r2SCAN meta-GGA gives monoclinic Ca7CuPt2O12 in C2 a conduction-band effective mass of 9.50 m_e. r2SCAN meta-GGA predicts that tetragonal Ba2LaAu in P4mm has a volumetric mass density of 5.88 g cm⁻³. r2SCAN meta-GGA gives tetragonal KGa3 in I-4m2 a G of 25.1 GPa, an elastic modulus (E) of 62.2 GPa, a Poisson ratio of 0.24, a volumetric mass density of 4.33 g cm⁻³, a bulk modulus of 39.3 GPa and an A^U of 1.2. HSE06 hybrid DFT gives triclinic RbCoAsF6 in P1 a calculated direct gap Eg^dir of 5.03 eV.